Simulation summary

MACE-MPA-0 (machine-learned potential) run on Cl3 Cs1 Hf1 (space group P6_3/mmc) finished: bulk modulus B = 24 GPa
PET-OMAD-S (machine-learned potential) run on SnGe4C (space group Cm) finished: bulk modulus B = 78 GPa
PET-OMat-S+D3(BJ) (machine-learned potential) run on calcium arsenide (space group P6_3/mmc) finished: bulk modulus B = 38 GPa
r²SCAN run on Au2 Ba1 Hf1 Se4 (space group I222) finished: bulk modulus B = 29 GPa
GGA-PBEsol run on UPtSn (space group F-43m) finished: bulk modulus B = 127 GPa
rVV10 run on C1 N1 Na1 O1 (space group Cmcm), on the lattice of AgNCO finished: bulk modulus B = 20 GPa
MACE-MPA-0 (machine-learned potential) run on CrFe2Rh (space group I4/mmm) finished: bulk modulus B = 149 GPa
PET-OMAD-S+D3(BJ) (machine-learned potential) run on Bi2Sb2S3 (space group R-3m) finished: bulk modulus B = 50 GPa
r²SCAN run on Fe1 Mo3 (space group Pm-3n) finished: bulk modulus B = 236 GPa
PET-OMAD-S (machine-learned potential) run on Ga1 Li1 Se4 Sn1 (space group Aem2) finished: bulk modulus B = 23 GPa
MACE-MPA-0 (machine-learned potential) run on Al4 As4 In1 P1 (space group Imm2) finished: bulk modulus B = 78 GPa
GGA-PBEsol run on As1 O4 Sc5 (space group Immm) finished: bulk modulus B = 146 GPa
PET-OMat-S (machine-learned potential) run on Ni2AgCuIn8 (space group P422) finished: bulk modulus B = 63 GPa
SevenNet-l3i5 (machine-learned potential) run on Eu3 Mg4 Y1 (space group P4/mmm) finished: bulk modulus B = 28 GPa
PET-OMat-S (machine-learned potential) run on Ba1 Ce1 Ge2 (space group Cmcm) finished: bulk modulus B = 39 GPa
GGA-PBEsol run on As2 Pd1 U1 (space group P4/nmm) finished: bulk modulus B = 132 GPa
MACE-MPA-0 (machine-learned potential) run on Mo5 Nb1 Ti1 (space group Fmm2) finished: bulk modulus B = 251 GPa
PET-OMat-S (machine-learned potential) run on Fe1 In5 (space group I4/mcm) finished: bulk modulus B = 44 GPa
WC run on F3 H1 Li4 (space group Pm-3m) finished: bulk modulus B = 62 GPa
r²SCAN run on La1 Pd1 Sr3 (space group I4mm) finished: bulk modulus B = 17 GPa
GGA-PBEsol run on Al1 As1 In1 Sb1 (space group Pmc2_1) finished: bulk modulus B = 55 GPa
r²SCAN run on Ba2AuP (space group R3m) finished: bulk modulus B = 27 GPa
PET-OMat-S (machine-learned potential) run on Au1 Bi1 Rb2 (space group Cmcm) finished: bulk modulus B = 14 GPa
SevenNet-0 (machine-learned potential) run on FeCr2SnO6 (space group R3) finished: bulk modulus B = 173 GPa
MACE-MPA-0 (machine-learned potential) run on Mg6GeO8 (space group Fm-3m) finished: bulk modulus B = 132 GPa
PET-OMat-S (machine-learned potential) run on Al1 P1 S2 Se2 (space group P1) finished: bulk modulus B = 18 GPa
EAM (force field) run on Co4 Mg1 Ti3 (space group R-3m) finished: bulk modulus B = 124 GPa
PET-OMat-S (machine-learned potential) run on Au5 La1 (space group P6/mmm) finished: bulk modulus B = 105 GPa
PET-MAD-S 1.6+D3(BJ) (machine-learned potential) run on BaSrSTe (space group R3m) finished: bulk modulus B = 41 GPa
PET-MAD-S 1.6 (machine-learned potential) run on Hf3TiBi2As2 (space group P-3m1), P-3m1 order with 50% unlike pairs finished: bulk modulus B = 104 GPa
DFT-LDA run on S1 Se2 Sn4 Te1 (space group P4/mmm) finished: bulk modulus B = 59 GPa
PET-OMat-S (machine-learned potential) run on Li2 S6 Sr1 Y3 (space group C2/m) finished: bulk modulus B = 55 GPa